First-principles data

- monoclinic hafnium zirconium oxide (HfZrO₄) in Pc, #7, pair made of a F atom occupying an O lattice site and the H interstitial, polar orthorhombic phase, Hf and Zr in alternate (001) planes, charge -1, spin 1/2, on the O site with 1 Hf and 2 Zr at a mean 2.11 Å, about C1 symmetry, nucleus: Zr with 6 O at 2.12 to 2.48 Å, 1 F at 2.15 Å and 1 H at 2.16 Å, with the most spin: DD-PBE0 on HSE06 geometries (remark: hardly checked against measurements for such a metal; this charge is never the stable one; much of the isotropic part may be the PAW potential's error; the isotropic part is numerically unsure by about 3 MHz; the orbital term is left out, and may be large; the isotropic part lacks core polarization) ⁹¹Zr isotropic hyperfine coupling constant 29.2 MHz
- monoclinic ZrO2 in P21/c, C on O's site, charge -1, spin 1/2, on the O site with 4 Zr at a mean 2.21 Å, about C1 symmetry, nucleus: Zr with 6 O at 2.10 to 2.25 Å and 1 C at 2.24 Å, 2.24 Å from the atom with the most spin: DD-PBE0 on HSE06 geometries (remark: this charge is never the stable one; the isotropic part is numerically unsure by about 3 MHz; the isotropic part lacks core polarization) ⁹¹Zr isotropic hyperfine coupling constant 10.8 MHz